Simulation summary

aqueous-phase reaction of HF and H3O⁺ with the Si cluster model Si(SiH3)3-SiH3 that breaks the Si–Si bond, adduct-free direct pathway, 1 M etchant as a preformed complex, 3 added explicit waters / ωB97M-V/C-PCM//B3LYP-D4 (remark: this method missed its lab check; the change with temperature is unreliable) / log10 of the Eyring rate per bond in s⁻¹ (80 °C, 1 mol/L of preassociated etchant) -17.2
non-crystalline GeS2, one CO molecule, saddle-point configuration at one amorphous cell's bottleneck, nearest atom 2.46 Å from the bottleneck center in the gas-free matrix, minimum penetrant–matrix distance O–S 3.00 Å / r²SCAN+rVV10 (remark: a learned potential made the glass) / harmonic wavenumber of the guest with the glass held still (highest mode) 2180 cm-1 / harmonic wavenumber of the guest with the glass held still (2nd highest mode) 190 cm-1 / harmonic wavenumber of the guest with the glass held still (3rd highest mode) 110 cm-1 / harmonic wavenumber of the guest with the glass held still (4th highest mode) 110 cm-1 / harmonic wavenumber of the guest with the glass held still (5th highest mode) 100 cm-1